r²SCAN+U predicts that Fe1 O8 Rb1 Te2 (No. 12) has a max. atomic moment of 3.97 μB, a volume magnetization μ0M of 0.00 T and an energy of the lowest non-ferromagnetic order relative to the ferromagnetic state of -12 meV per magnetic atom.

r²SCAN+D4 gives Cl3 H2 N1 (No. 11) a cell volume per atom of 17.5 Å³ per atom.